## one excess Au atom in hydrogenated a-Si with 10% H, in the +1 charge state, mean over the most stable site of each cell
r²SCAN results
remark: this method missed its lab check; a learned potential made the glass
distance between Au and the closest atom: 2.30 Å

## In_i in amorphous Si2N2O, charge q = +3, EF − E_VBM = Eg/2, mean of the per-cell minimum-energy sites
PBEsol on r²SCAN geometries results
remark: not checked against measurements; a learned potential made the glass; the guest binds to a flaw of the glass in some cells
incorporation energy with respect to bulk In: 5.11 eV
formation energy with μ_In set to the energy of an isolated In atom: 2.38 eV

## amorphous InGaZnO4 of low density (5.53 g/cm³), Zn atom (bonded to 4 O at 1.94 to 2.04 Å) (the highest in coupling of 3 such), defect-free, quenched sample 1
HSE06 on r²SCAN geometries results
remark: such values missed their lab check; a learned potential made the glass
nuclear quadrupole coupling constant C_Q of ⁶⁷Zn: 23.0 MHz

## a-SiO2 with a surface OH coverage of 4.1 per nm², tetrakis(dimethylamido)hafnium adsorbed on a full inhibitor layer of 1,3-dimethylimidazol-2-ylidene (bound by IMe + H* → C5H9N2*; 0.7 per nm²), 1.45 nm² surface unit cell, gas-phase pressure of 10 Pa
transition-state theory on HSE06-D3(BJ)//r²SCAN+rVV10 results
remark: not checked against measurements; one patch of a glass that a learned potential made; the slab has a lower form; with estimated vibrations
log10 θ_mol,eq (fractional, non-reactive) at 250 °C: -6.6

## Hf(OtBu)4 adsorbed on hydroxylated monoclinic ZrO2(-111), with 4.5 bridging OH per nm², coverage 0.56 per nm², intact
HSE06-D3//r²SCAN+rVV10 results
remark: not checked against measurements; a bond of the surface opens
adsorption energy, defined as E(adsorbate/surface) − E(surface) − E(free adsorbate): -3.09 eV

## AlSb (F-43m), P on Al's site, neutral, 1e20 defects/cm³
PBEsol (partly with r²SCAN force constants) + T-matrix and Boltzmann transport results
remark: the same calculation in r2SCAN missed its lab check; from a small supercell, whose images affect the defect strongly
mean inverse phonon lifetime at 0.5 THz from defect-induced force-constant changes alone: 0.76 ns⁻¹
mean inverse phonon lifetime at 1 THz from defect-induced force-constant changes alone: 39 ns⁻¹
mean inverse phonon lifetime at 1.5 THz from defect-induced force-constant changes alone: 110 ns⁻¹
mean inverse phonon lifetime at 2 THz from defect-induced force-constant changes alone: 49 ns⁻¹
mean inverse phonon lifetime at 3 THz from defect-induced force-constant changes alone: 18 ns⁻¹

## O_i in a-Ga-Zn-O (Ga:Zn = 1:2), at a site where it rests at charge 0 as a peroxide ion, with O bonded to Zn at 1.97 Å, Zn at 2.04 Å, Zn at 2.20 Å, and O bonded to Zn at 2.01 Å, Ga at 2.20 Å, Zn at 2.50 Å
DD-PBE0 results
remark: a learned potential made the glass; not checked against measurements, and a related check on crystals missed; one site in one model; includes a lasting rearrangement of the glass
transition level ε(2-/0) measured down from the CBM: 1.40 eV
transition level ε(2-/0) measured from the VBM: 2.63 eV

## pristine W(110), reaction MoCl5 → MoCl4* + Cl* at a full inhibitor layer of thiophene (bound by thiophene → C4H4S*; 2.7 per nm²), slab cell with a surface area of 1.48 nm²
optB88-vdW//r²SCAN+rVV10 results
remark: not checked against measurements; from a constrained structure, not a true saddle
transition-state energy referenced to the reactants at infinite separation: -0.85 eV
change in transition-state energy on inhibition, inhibited minus uninhibited, most favourable site on each surface: 5.15 eV

## gaseous AlMe(NEt2)⁻, anion of: (diethylamido)(methyl)aluminium
ωB97M-V//ωB97X-D3(BJ) results
ground-state spin multiplicity (2S + 1): 1

## N at the Σ5 (210)[001] symmetric tilt grain boundary in bcc Mo, one solute atom per 0.89 nm²
r²SCAN results
remark: this method missed its lab check
energy change on moving the solute from an interstitial site in bulk Mo to the most stable segregation site: -2.26 eV

## orthorhombic (Pca2_1) HfO2(001) ferroelectric capacitor with Rh(111) electrodes at zero bias, MFM stack with abrupt interfaces, single-domain FE of 8 cation layers, FCC rhodium strained to the FE lattice, P counted from nonpolar cubic fluorite
r²SCAN+rVV10 results
remark: this method missed its lab check; the electrode is strained by up to 5.8%; includes any change in the interface's bonding
ΔφBn on switching P from pointing toward the electrode to pointing away from it: -0.40 eV
change in electron Schottky barrier height on polarization reversal, scaled to a thick film (P away from minus toward the electrode): -0.36 eV
effective interfacial screening length: -0.029 Å

## CsCl-type RhAl(110) exposed to 6.0 nitrogen atoms per nm², deposited randomly, post-deposition annealed, mean over 2 configurations, 100 Å² surface unit cell
r²SCAN + Boltzmann transport results
remark: this method missed its lab check on pure metals; a wider cell would probably scatter more; some of the deposited atoms didn't stay
degree of diffuse electron scattering, 1 - p (0 when purely specular): 0.555
direction-averaged (ρ − ρ_bulk)·d per surface of a thick film: 15.70 μΩ cm nm
dρ/d(1/t) per surface in the thick-film limit, J ∥ [001]: 19.66 μΩ cm nm
dρ/d(1/t) per surface in the thick-film limit, J ∥ [1-10]: 11.77 μΩ cm nm